Simulation summary

## third intermediate in the aqueous cleavage of the Si-N bond of SiH2(NH2)-NHSiH3 (a cluster model of hydrogen-rich nitride or polysilazane) by HF2⁻, 3 further explicit waters, etchant at 1 mol/L, associative path; at this point: adduct
B3LYP-D4/C-PCM results
Si-N distance (bond to the leaving group): 2.051 Å

## second intermediate in the aqueous cleavage of the Si-N bond of Si(NHSiH3)2F-NHSiH3 (a cluster model of silicon nitride) by F⁻ with NH4⁺, 3 further explicit waters, etchant at 1 mol/L, its parts already together, associative path; at this point: adduct
B3LYP-D4/C-PCM results
Si-N distance (bond to the leaving group): 1.867 Å

## the third intermediate in the aqueous cleavage of the Si-N bond of Si(NH2)3-N(SiH3)2 (a cluster model of silicon nitride) by water (helped by NH4⁺), 3 further explicit waters, etchant at 1 mol/L, associative path; at this point: adduct
B3LYP-D4/C-PCM results
Si-N distance (bond to the leaving group): 1.815 Å

## first transition state of the Si-N bond-breaking wet-etch reaction between aqueous HF and Si(OH)3-NHSiF3 (SiN_x cluster model), 3 further explicit waters, etchant at 1 mol/L, associative path; at this point: Si-F forms and 2 H transfers
B3LYP-D4/C-PCM results
Si-N distance (bond to the leaving group): 1.762 Å
magnitude of the imaginary frequency: 158 cm-1
Si-F distance (forming bond): 2.145 Å
angle between the forming bond and the bond to the leaving group: 175 degrees

## the third intermediate in the aqueous cleavage of the Si-N bond of SiH(NH2)2-NHSiH3 (a cluster model of hydrogen-rich nitride or polysilazane) by HF with H3O⁺, 3 further explicit waters, etchant at 1 mol/L, its parts already together, associative path; at this point: adduct
B3LYP-D4/C-PCM results
Si-N distance (bond to the leaving group): 1.987 Å

## transition state in the aqueous cleavage of the Si-N bond of Si(NH2)-NH at a corner of the cage Si4(NH)6, whose other corners bear H (a cluster model of silicon nitride) by HF with H3O⁺, 3 further explicit waters, etchant at 1 mol/L, its parts already together, direct path with no adduct; at this point: Si-F forms, Si-N breaks and 2 H transfers
B3LYP-D4/C-PCM results
Si-N distance (bond to the leaving group): 1.922 Å
magnitude of the imaginary frequency: 126 cm-1
Si-F distance (forming bond): 2.424 Å
angle between the forming bond and the bond to the leaving group: 173 degrees

## first intermediate in the aqueous cleavage of the Si-N bond of Si(NH2)3-N(CH3)2 (a cluster model of SiCN) by water (helped by H3PO4), 3 further explicit waters, etchant at 1 mol/L, associative path; at this point: adduct
B3LYP-D4/C-PCM results
Si-N distance (bond to the leaving group): 2.001 Å
Si-O distance (new bond): 1.658 Å
angle between the new bond and the bond to the leaving group: 86 degrees

## second intermediate in the H3PO4-assisted hydrolysis of the Si–N bond of Si(NHSiH3)2(NH2)-NHSiH3 (silicon nitride cluster model) in aqueous solution, 3 further explicit waters, etchant at 1 mol/L, associative path; at this point: adduct
B3LYP-D4/C-PCM results
Si-N distance (bond to the leaving group): 2.013 Å
Si-O distance (new bond): 1.655 Å
angle between the new bond and the bond to the leaving group: 91 degrees

## the first intermediate in the aqueous cleavage of the Si-N bond of Si(NHSiH3)F2-NHSiH3 (a cluster model of silicon nitride) by OH⁻, 3 further explicit waters, etchant at 1 mol/L, associative path; at this point: adduct
B3LYP-D4/C-PCM results
Si-N distance (bond to the leaving group): 1.755 Å
Si-O distance (new bond): 1.696 Å
angle between the new bond and the bond to the leaving group: 118 degrees

## third intermediate in the aqueous cleavage of the Si-N bond of Si(NHSiH3)2F-NHSiH3 (a cluster model of silicon nitride) by HF with H3PO4, 3 further explicit waters, etchant at 1 mol/L, its parts already together, associative path; at this point: adduct
B3LYP-D4/C-PCM results
Si-N distance (bond to the leaving group): 1.935 Å
Si-O distance (new bond): 1.890 Å
angle between the new bond and the bond to the leaving group: 87 degrees

## gas-phase reaction Si(OCH3)3(CH2CH2CH3) + SiH3NHSiH3 → Si(OCH3)2(N(SiH3)2)(CH2CH2CH3) + CH3OH, second reactant: a molecular model of an imide bridge; surface modeled: silicon nitride
ωB97X-D3(BJ) results
Si-N distance (new bond in the first product): 1.72 Å
Si-N Mayer bond order (new bond in the first product): 1.07
Hirshfeld charge on the Si at the reaction site in the first product: 0.49 e
H-O distance (new bond in the second product): 0.96 Å
H-O Mayer bond order (new bond in the second product): 0.98

## Si(OSiH3)2(OH)-NHSiH3 in an aqueous medium, reactant, before attack at the bond written as a dash
B3LYP-D4/C-PCM results
Si-N distance (bond to the leaving group): 1.701 Å